## CLa6O5 (C2/m, no. 12)
HSE06 results
density of states within about 0.4 eV of the Fermi level: 0.298 states/eV per atom

## D88 Si3Ti5, substitutional Rh impurity at the Ti site (8-fold site), 1 in 20
PBEsol results
substitution energy: 0.03 eV

## Cu2Sb2Se5 (C2/m, no. 12), 2D slab, 1 layer
r²SCAN+D3(BJ) results
energy of formation: -0.09 eV/atom

## LaSc3Al8 (P3m1), neutral Al vacancy (next to 6 Al, 2 La and 4 Sc), 36-atom cell
r2SCAN results
density of states within about 0.4 eV of the Fermi level: 0.591 states/eV per atom